{"compound": "gaseous Se(NEt2)(OH)⁻", "system": "doublet, anion of: (diethylamido)(hydroxo)selenium", "method": "ωB97X-D3(BJ)", "E_ZPE [eV]": 4.086}
{"compound": "gaseous CoCp(CO)(NCMe)", "system": "name: (acetonitrile)(carbonyl)(cyclopentadienyl)cobalt", "method": "ωB97X-D3(BJ)", "remark": "a ground state's spin is unsure", "E_ZPE [eV]": 3.847}